Computed values

SnPdU (No. 194) / PBEsol / lattice parameter a 4.912 Å / lattice constant c 5.671 Å; vs measured: a = 4.608, c = 7.31 Å (CaIn2 type, X-ray diffraction)
CoCrV2 (No. 123) / r²SCAN (remark: doubtful) / lattice parameter a 2.909 Å / lattice constant c 5.719 Å / crystal density 7.304 g/cm³ / average nearest-neighbor distance ⟨d_NN⟩ 2.500 Å / average distance between V and its 14 nearest neighbours 2.671 Å